First-principles data

Compound; Case; Method; Remark; Result
hydroxylated anatase TiO2(001) surface with a terminal OH density of 4.7 nm⁻²; reaction O-H* + Ti(OEt)4 → O-Ti(OEt)3* + EtOH (first ligand exchange), 1.28 nm² cell; HSE06-D3(BJ)//r2SCAN+rVV10; "not checked against measurements; the path is probably at a poor site"; reaction energy from separated reactants to adsorbed products, before desorption -1.66 eV
CHOH* → HCO* + H* on the N-terminated ε-TaN(10-11) surface; -; optB88-vdW//rev-vdW-DF2; not checked against measurements; reaction energy relative to isolated adsorbed species, without coadsorbate interactions -2.00 eV
reaction Al(N(CH3)2)3* + ZrCp2Cl2* → Al(N(CH3)2)3Cl* + ZrCp2Cl* on Al-terminated D023-ZrAl3(110); -; rev-vdW-DF2; this method puts whole depositions too far uphill; reaction energy relative to isolated adsorbed species, without coadsorbate interactions -0.14 eV
step in which adsorbed cyclo[C(CH3)(SiCl3)CHCHCHCH] gives up Cl to the Si-terminated ZrSi2(021) surface (axes c < a < b), leaving cyclo[C(CH3)(SiCl2)CHCHCHCH]*; -; RPBE//rev-vdW-DF2; not checked against measurements; reaction energy relative to isolated adsorbed species, without coadsorbate interactions -0.69 eV
fluorinated monoclinic HfO2(-111), with 18.3 F per nm²; etch step *HfF4 + *O + HF(g) + HF(g) → *HfF4-F + *O-H + HF(g) (HF splitting its H-F bond over HfF4 and O, with a second HF as the proton's relay), at a site where one Hf atom starts bonded to O at 1.96, O at 1.98, O at 2.22, F at 2.01, F at 2.05, F at 2.14, F at 2.34 Å, 1.31 nm² cell; r2SCAN+rVV10; "not checked against measurements; the product is barely a minimum; the surface is metastable, as it has a lower form"; reaction energy from the separated reactants to the adsorbed products, before desorption -0.13 eV
pristine β-Si3N4(10-10); "etch step *NH + HCl(g) → Cl (on 1 Si) + *NH-H (HCl splitting its H-Cl bond; once the site has reacted with 1 HCl), 1.32 nm² cell"; r2SCAN+rVV10; "not checked against measurements; other bonds change too"; reaction energy from separated reactants to product -4.13 eV
AlH(CH3)2* dissociation to AlH(CH3)* + CH3* on Rh-precovered RhAl(110) (Al/Rh termination, 15.8 Rh adatoms nm⁻²); 1.01 nm² cell; rev-vdW-DF2; "this method puts whole depositions too far uphill; a bond is so stretched that an adsorbate may be little more than its pieces; a pose with a barely broken bond is lower; an adsorbed state may be short-lived; it may split as it lands"; reaction energy relative to isolated adsorbed species, without coadsorbate interactions -0.45 eV
the reaction Hf(CH3O)(MeCp)2(NH3)* → Hf(CH3O)(MeCp)2* + NH3* on Hf/N-terminated HfN(100); -; optB88-vdW//rev-vdW-DF2; this method puts whole depositions too far uphill; reaction energy relative to isolated adsorbed species, without coadsorbate interactions -0.69 eV
amorphous Si2N2O; reaction Si-O + CH3OH → Si-OCH3 + H-O of one molecule with one Si-O bond, at one 1.61 Å bond picked as typical, with the attacked Si bonded to 3 O and 1 N, and the leaving O to 2 Si at an angle of 114° to the bond; PBE0-D3(BJ) on r2SCAN+rVV10 geometries; "the same calculation in r2SCAN+rVV10 missed its lab check on reaction energies; a learned potential made the glass; the attacked bond doesn't fully break"; product-state energy with the free molecule plus empty glass as the zero of energy (negative = more stable) 1.95 eV
(0001) LaF3; ligand transfer F* + MoO2Cl2 → Cl* + MoO2FCl, which hands Cl to a top La atom (originally bonded to 9 F), 1.33 nm² cell; RPBE//r2SCAN+rVV10; "not checked against measurements; other bonds change too"; "reaction energy ΔE = E(separated products) − E(separated reactants) 0.07 eV; reaction energy from the separated reactants to the adsorbed products, before desorption 0.09 eV; E_des of the gaseous product -0.02 eV"
elementary step CH3OH* → CH3O* + H* on PF3-covered Ir(111) with 2.9 preadsorbed PF3 per nm²; 1.03 nm² cell; RPBE//rev-vdW-DF2; not checked against measurements; reaction energy relative to isolated adsorbed species, without coadsorbate interactions 0.42 eV
the reaction Hf(CH3O)(MeCp)2(CH3)* + H* → Hf(CH3O)(MeCp)(CH3)* + MeCpH* on Si-terminated HfSi(210) (axes b < c < a); MeCpH: 1-methylcyclopentadiene; optB88-vdW//rev-vdW-DF2; this method puts whole depositions too far uphill; reaction energy relative to isolated adsorbed species, without coadsorbate interactions -0.39 eV
splitting of adsorbed CO2 into adsorbed CO and one O adatom on the Si-terminated (112) face of tetragonal WSi2 precovered with oxygen at an areal density of 12.9 atoms/nm²; 1.24 nm² cell; rev-vdW-DF2; "not checked against measurements; the surface itself rearranges; the layer rearranges into a higher form than its reference, and a lower one may exist; may include a further rebuilding of the surface"; reaction energy relative to isolated adsorbed species, without coadsorbate interactions -0.54 eV
the reaction Ti(HN(CH3)2)(N(CH3)2)Cp(NH)* → Ti(N(CH3)2)Cp(NH)* + HN(CH3)2* on N/Ti-terminated TiN(100); -; RPBE//rev-vdW-DF2; this method puts whole depositions too far uphill; reaction energy relative to isolated adsorbed species, without coadsorbate interactions -1.57 eV
the reaction CH2NH2* → CH2NH* + H* on Si-terminated Mo5Si3(110); -; rev-vdW-DF2; not checked against measurements; reaction energy relative to isolated adsorbed species, without coadsorbate interactions -0.69 eV
Ge(111), with one H on each top Ge atom; etch step (*Ge)SiF3 → *GeF + SiF2(g) (SiF2 leaving), 1.25 nm² cell; rev-vdW-DF2//r2SCAN+rVV10; not checked against measurements; ΔE_rxn to the adsorbed (pre-desorption) products 2.35 eV
the reaction SiClN(CH3)2* → N(CH3)2* + SiCl* on Sc/Si-terminated ScSi(010) (axes c < a < b); -; r2SCAN+rVV10//rev-vdW-DF2; "not checked against measurements; a bond is so stretched that an adsorbate may be little more than its pieces"; reaction energy relative to isolated adsorbed species, without coadsorbate interactions -0.80 eV
*Al(CH3)3Cl → *Al(CH3)2Cl + *CH3 on the Al-terminated (10-11) facet of Ni2Al3; -; rev-vdW-DF2; this method puts whole depositions too far uphill; reaction energy relative to isolated adsorbed species, without coadsorbate interactions -0.83 eV
GaF3(01-12) surface at its five-coordinated site; ligand transfer F* + SiHCl(CH3)2 → Cl* + SiHF(CH3)2, which hands Cl to a top Ga atom (originally bonded to 5 F), 2.01 nm² cell; rev-vdW-DF2//r2SCAN+rVV10; "not checked against measurements; the ligand ends on another atom"; reaction energy from the most stable bound state found to the separated products 1.18 eV
the reaction AlF2* → AlF* + F* on Rh(100); -; rev-vdW-DF2; this method puts whole depositions too far uphill; reaction energy relative to isolated adsorbed species, without coadsorbate interactions 0.49 eV
Pd(111) whose terrace holds 1.0 F atoms per nm²; etch step *Pd + *F → PdF(g) (the Pd is an adatom, and takes F from the terrace), 1.05 nm² cell; rev-vdW-DF2//r2SCAN+rVV10; "not checked against measurements; its electronic state is in doubt; the open-shell product is less sure"; "ΔE_rxn (to separated products) 2.53 eV; E_des of the gaseous product 2.74 eV"
the reaction CCHCH2CHCCHCO* → CCHCH2CHCCHC* + O* on Pt(111); -; r2SCAN+rVV10//rev-vdW-DF2; not checked against measurements; reaction energy relative to isolated adsorbed species, without coadsorbate interactions 0.91 eV
the reaction Ni(CH2CHCH2)2* + H* → Ni(CH2CHCH2)* + CH3CHCH2* on Al-terminated NiAl(100); -; rev-vdW-DF2; this method puts whole depositions too far uphill; reaction energy relative to isolated adsorbed species, without coadsorbate interactions -0.81 eV
the reaction Mo(NH3)(PF3)* → Mo(PF3)* + NH3* on Mo/N-terminated β-Mo2N(001); -; rev-vdW-DF2; "this method puts whole depositions too far uphill; the program warned about an electronic state"; reaction energy relative to isolated adsorbed species, without coadsorbate interactions -0.33 eV